Crystal	Theory	Distance to the nearest Co atom (at its lowest site) [Å]	Height above the clean surface's outermost atom (at its lowest site) [Å]	Bader charge (at its lowest site) [e]	Magnitude of its Hirshfeld spin moment (at its lowest site) [μB]	Energy in the hcp hollow less that in the fcc hollow [eV]
single B adatom on the Co(0001) surface	RPBE	1.89	1.16	-0.14	0.17	-0.113